{"formula": "Nb8 S1 Se3", "sg": "No. 107", "xc": "DFT (r2SCAN)", "density of states N(E) averaged over approximately E_F ± 0.4 eV [states/eV per atom]": 0.559}